First-principles data

[PBEsol] AuIrLa (P-6m2) (remark: doubtful: the cell is unstable against strain in DFT): single-crystal elastic constant C11 = 136.0 GPa, single-crystal elastic constant C12 = 212.0 GPa, single-crystal elastic constant C13 = 77.50 GPa, single-crystal elastic constant C33 = 101.0 GPa, single-crystal elastic constant C44 = 23.45 GPa